Cs2SnBiAs (Pbam) | r2SCAN | theoretical density: 4.86 g/cm³ | energy relative to the most stable decomposition products: 12 meV per atom | atomization energy per atom: 2.46 eV atom⁻¹